DFT results

When Sr2Au3Zn4In [P-4m2] is calculated with r2SCAN meta-GGA, the ωp is 5.16 eV, the rms Fermi velocity ⟨v_F²⟩^(1/2) is 6.77 ×10⁵ m/s, the bulk resistivity × electron mean free path is 13.8 ×10⁻¹⁶ Ω m², the ħω_p,min is 3.27 eV, the max. plasma freq. is 5.88 eV and the ρλ product along the best axis is 10.6 ×10⁻¹⁶ Ω m².

We ran r2SCAN meta-GGA on triclinic AgSb [P-1, No. 2] and found that its ωp is 5.62 eV, its rms Fermi velocity ⟨v_F²⟩^(1/2) is 9.25 ×10⁵ m/s, its bulk resistivity × electron mean free path is 15.6 ×10⁻¹⁶ Ω m², its ħω_p,min is 2.70 eV, its max. plasma freq. is 6.91 eV and its ρλ product along the best axis is 10.8 ×10⁻¹⁶ Ω m².

We ran r2SCAN meta-GGA on cubic ZrMnRuRh [F-43m, No. 216] and found that its ωp is 3.98 eV, its rms Fermi velocity ⟨v_F²⟩^(1/2) is 3.29 ×10⁵ m/s, its bulk resistivity × electron mean free path is 14.3 ×10⁻¹⁶ Ω m² and its current spin polarisation P is -32 %.

We ran r2SCAN meta-GGA on tetragonal Sr2TiRuO6 [P4/mmm, No. 123] and found that its ωp is 2.41 eV, its rms Fermi velocity ⟨v_F²⟩^(1/2) is 4.79 ×10⁵ m/s, its bulk resistivity × electron mean free path is 41.9 ×10⁻¹⁶ Ω m², its ħω_p,min is 0.57 eV, its max. plasma freq. is 2.93 eV and its ρλ product along the best axis is 28.6 ×10⁻¹⁶ Ω m².

When orthorhombic MgIn4Bi2 [Cmmm, No. 65] is calculated with r2SCAN+rVV10, the ωp is 7.12 eV, the rms Fermi velocity ⟨v_F²⟩^(1/2) is 10.9 ×10⁵ m/s, the bulk resistivity × electron mean free path is 11.2 ×10⁻¹⁶ Ω m², the ħω_p,min is 6.72 eV, the max. plasma freq. is 7.47 eV and the ρλ product along the best axis is 10.2 ×10⁻¹⁶ Ω m².

We ran r2SCAN+rVV10 on Cs3ThNp2Se6 [C2/m] and found that its ωp is 1.86 eV, its rms Fermi velocity ⟨v_F²⟩^(1/2) is 3.71 ×10⁵ m/s, its bulk resistivity × electron mean free path is 54.7 ×10⁻¹⁶ Ω m², its ħω_p,min is 1.26 eV, its max. plasma freq. is 2.12 eV and its ρλ product along the best axis is 43.4 ×10⁻¹⁶ Ω m².

We ran r2SCAN meta-GGA on hexagonal Cu6AuSn [P-6m2, No. 187] and found that its ωp is 6.14 eV, its rms Fermi velocity ⟨v_F²⟩^(1/2) is 7.80 ×10⁵ m/s, its bulk resistivity × electron mean free path is 11.3 ×10⁻¹⁶ Ω m², its ħω_p,min is 5.52 eV, its max. plasma freq. is 7.23 eV and its ρλ product along the best axis is 8.29 ×10⁻¹⁶ Ω m².

We ran r2SCAN meta-GGA on orthorhombic Nb2NiRh3 [Cmmm, No. 65] and found that its ωp is 3.54 eV, its rms Fermi velocity ⟨v_F²⟩^(1/2) is 3.04 ×10⁵ m/s, its bulk resistivity × electron mean free path is 13.8 ×10⁻¹⁶ Ω m², its ħω_p,min is 3.39 eV, its max. plasma freq. is 3.74 eV and its ρλ product along the best axis is 11.9 ×10⁻¹⁶ Ω m².

We ran r2SCAN meta-GGA on Pd2AuBi2 [P4/mbm] and found that its ωp is 4.49 eV, its rms Fermi velocity ⟨v_F²⟩^(1/2) is 7.20 ×10⁵ m/s, its bulk resistivity × electron mean free path is 18.2 ×10⁻¹⁶ Ω m², its ħω_p,min is 4.12 eV, its max. plasma freq. is 5.15 eV and its ρλ product along the best axis is 14.6 ×10⁻¹⁶ Ω m².

We ran r2SCAN meta-GGA on orthorhombic PdPtAl [Pnma, No. 62] and found that its ωp is 4.79 eV, its rms Fermi velocity ⟨v_F²⟩^(1/2) is 6.23 ×10⁵ m/s, its bulk resistivity × electron mean free path is 14.5 ×10⁻¹⁶ Ω m², its ħω_p,min is 3.44 eV, its max. plasma freq. is 5.89 eV and its ρλ product along the best axis is 11.1 ×10⁻¹⁶ Ω m².

We ran r2SCAN meta-GGA on Sc5Zn3 [P4/mmm] and found that its ωp is 2.88 eV, its rms Fermi velocity ⟨v_F²⟩^(1/2) is 3.15 ×10⁵ m/s, its bulk resistivity × electron mean free path is 19.8 ×10⁻¹⁶ Ω m², its ħω_p,min is 0.88 eV, its max. plasma freq. is 3.48 eV and its ρλ product along the best axis is 13.8 ×10⁻¹⁶ Ω m².

When orthorhombic LaMnGe3 [Cmmm, No. 65] is calculated with r2SCAN meta-GGA, the ωp is 2.74 eV, the rms Fermi velocity ⟨v_F²⟩^(1/2) is 3.87 ×10⁵ m/s, the bulk resistivity × electron mean free path is 27.1 ×10⁻¹⁶ Ω m², the ħω_p,min is 1.18 eV, the max. plasma freq. is 3.42 eV and the ρλ product along the best axis is 17.6 ×10⁻¹⁶ Ω m².

When monoclinic Ho7Au2Te2 [C2/m, No. 12] is calculated with r2SCAN meta-GGA, the ωp is 2.17 eV, the rms Fermi velocity ⟨v_F²⟩^(1/2) is 2.97 ×10⁵ m/s, the bulk resistivity × electron mean free path is 33.8 ×10⁻¹⁶ Ω m², the ħω_p,min is 0.81 eV, the max. plasma freq. is 3.47 eV and the ρλ product along the best axis is 14.2 ×10⁻¹⁶ Ω m².

When hexagonal Y3AuIn3Ge2 [P-62m, No. 189] is calculated with r2SCAN meta-GGA, the ωp is 3.45 eV, the rms Fermi velocity ⟨v_F²⟩^(1/2) is 4.39 ×10⁵ m/s, the bulk resistivity × electron mean free path is 19.8 ×10⁻¹⁶ Ω m², the ħω_p,min is 3.00 eV, the max. plasma freq. is 3.65 eV and the ρλ product along the best axis is 18.2 ×10⁻¹⁶ Ω m².

When orthorhombic Ta2Nb3W3 [Immm, No. 71] is calculated with r2SCAN meta-GGA, the ωp is 6.68 eV, the rms Fermi velocity ⟨v_F²⟩^(1/2) is 6.05 ×10⁵ m/s, the bulk resistivity × electron mean free path is 7.21 ×10⁻¹⁶ Ω m², the ħω_p,min is 5.97 eV, the max. plasma freq. is 7.55 eV and the ρλ product along the best axis is 5.66 ×10⁻¹⁶ Ω m².

We ran r2SCAN meta-GGA on LaRhPt2Ga4 [R-3m] and found that its ωp is 4.43 eV, its rms Fermi velocity ⟨v_F²⟩^(1/2) is 6.53 ×10⁵ m/s, its bulk resistivity × electron mean free path is 17.1 ×10⁻¹⁶ Ω m², its ħω_p,min is 2.69 eV, its max. plasma freq. is 5.08 eV and its ρλ product along the best axis is 13.4 ×10⁻¹⁶ Ω m².

When eta2-CuAl is calculated with r2SCAN meta-GGA, the ωp is 6.70 eV, the rms Fermi velocity ⟨v_F²⟩^(1/2) is 11.0 ×10⁵ m/s, the bulk resistivity × electron mean free path is 12.4 ×10⁻¹⁶ Ω m², the ħω_p,min is 5.77 eV, the max. plasma freq. is 7.14 eV and the ρλ product along the best axis is 11.0 ×10⁻¹⁶ Ω m².

We ran r2SCAN meta-GGA on tetragonal Zr4NiAu [P4/mcc, No. 124] and found that its ωp is 2.46 eV, its rms Fermi velocity ⟨v_F²⟩^(1/2) is 2.34 ×10⁵ m/s, its bulk resistivity × electron mean free path is 20.5 ×10⁻¹⁶ Ω m², its ħω_p,min is 2.24 eV, its max. plasma freq. is 2.86 eV and its ρλ product along the best axis is 14.9 ×10⁻¹⁶ Ω m².

We ran r2SCAN meta-GGA on Ag2As3Se6 [C2/m] and found that its ωp is 3.11 eV, its rms Fermi velocity ⟨v_F²⟩^(1/2) is 4.86 ×10⁵ m/s, its bulk resistivity × electron mean free path is 25.6 ×10⁻¹⁶ Ω m², its ħω_p,min is 2.38 eV, its max. plasma freq. is 3.59 eV and its ρλ product along the best axis is 19.8 ×10⁻¹⁶ Ω m².

When monoclinic CsTl2NpBr8 [P2/m, No. 10] is calculated with r2SCAN+U, the ωp is 0.29 eV, the rms Fermi velocity ⟨v_F²⟩^(1/2) is 1.14 ×10⁵ m/s, the bulk resistivity × electron mean free path is 729 ×10⁻¹⁶ Ω m², the ħω_p,min is 0.18 eV, the max. plasma freq. is 0.43 eV and the ρλ product along the best axis is 394 ×10⁻¹⁶ Ω m².

When monoclinic CsReH2Br8 [C2/m, No. 12] is calculated with r2SCAN+rVV10, the ωp is 0.86 eV, the rms Fermi velocity ⟨v_F²⟩^(1/2) is 1.79 ×10⁵ m/s, the bulk resistivity × electron mean free path is 130 ×10⁻¹⁶ Ω m², the ħω_p,min is 0.36 eV, the max. plasma freq. is 1.13 eV and the ρλ product along the best axis is 77.2 ×10⁻¹⁶ Ω m².

When orthorhombic Y3Sc2Zn3 [Immm, No. 71] is calculated with r2SCAN meta-GGA, the ωp is 2.84 eV, the rms Fermi velocity ⟨v_F²⟩^(1/2) is 2.42 ×10⁵ m/s, the bulk resistivity × electron mean free path is 16.8 ×10⁻¹⁶ Ω m², the ħω_p,min is 2.23 eV, the max. plasma freq. is 3.35 eV and the ρλ product along the best axis is 14.1 ×10⁻¹⁶ Ω m².

When tetragonal ZrIn [I41/amd, No. 141] is calculated with r2SCAN meta-GGA, the ωp is 2.68 eV, the rms Fermi velocity ⟨v_F²⟩^(1/2) is 4.02 ×10⁵ m/s, the bulk resistivity × electron mean free path is 29.8 ×10⁻¹⁶ Ω m², the ħω_p,min is 2.42 eV, the max. plasma freq. is 3.13 eV and the ρλ product along the best axis is 22.4 ×10⁻¹⁶ Ω m².

When orthorhombic Mn3Co2RhAs3 [Amm2, No. 38] is calculated with r2SCAN meta-GGA, the ωp is 2.13 eV, the rms Fermi velocity ⟨v_F²⟩^(1/2) is 2.53 ×10⁵ m/s, the bulk resistivity × electron mean free path is 30.9 ×10⁻¹⁶ Ω m², the ħω_p,min is 2.00 eV, the max. plasma freq. is 2.25 eV and the ρλ product along the best axis is 24.7 ×10⁻¹⁶ Ω m².